monoclinic Ga2O3, Ga-site Cd, charge +1, spin 1, on the Ga site with 6 O at a mean 2.00 Å, about Cs symmetry, nucleus: Cd with 6 O at 2.06 to 2.20 Å, part of the defect, 2.17 Å from the atom with the most spin / DFT-HSE06 (remark: the isotropic part lacks core polarization) / isotropic hyperfine parameter a(¹¹¹Cd): 513 MHz / anisotropic ¹¹¹Cd hyperfine coupling constant b (A∥ = a + 2b): 9.43 MHz